With DFT-r2SCAN, we obtain for Hg2Cd5S6Se (Imm2, no. 44) a ΔHf of -0.65 eV per atom.

Calculations on intermetallic Nb4Ni (Fmmm, no. 69) with DFT-PBEsol (remark: without LO-TO splitting) yield a top zone-centre optical mode of 248 1/cm.

Calculations on NbCu3SeTe3 (R3m, no. 160) with DFT-r2SCAN (remark: without LO-TO splitting) yield a top zone-centre optical mode of 300 1/cm.

With DFT-PBEsol, we obtain for CdAgICl2 (Cm, no. 8) (remark: doubtful) a mean clamped-ion dielectric constant of 4.362 and a static refractive index n(0) averaged over directions of 2.089.